First-principles data

AM05 run on triclinic gallium orthovanadate (GaVO4) (P1, No. 1) (remark: doubtful: it includes the strain energy of another functional's geometry) finished: heat of formation = -2.21 eV per atom